* isolated Mo adatom on Al(111) with 25% Bi in the top layer: r2SCAN+rVV10 (remark: a lower site may have been missed; the adatom is metastable, as it's lower once it enters or rearranges the surface; the adatom is partly embedded, or the surface buckles under it; the added element's arrangement is assumed) d(ad–Al), shortest, most stable site 2.48 Å, vertical distance above the outermost atom of the clean surface, at the minimum-energy site 0.60 Å, magnitude of the adatom's Hirshfeld magnetic moment (spin only) at the lowest-energy site 0.73 μ_B
* the reaction CH3CH(CH3)OH* → CH3CH(CH3)O* + H* on Ru(0001) precovered with 1.3 hfac per nm², 1.59 nm² cell, hfac: hexafluoroacetylacetonate: optB88-vdW//rev-vdW-DF2 (remark: the same calculation in rev-vdW-DF2 missed its lab check on clean surfaces' barriers; the barrier may be too high, as the path starts above the reactants' lowest state; any barrier to entering the layer is left out) transition-state energy relative to the gas-phase reactant -0.42 eV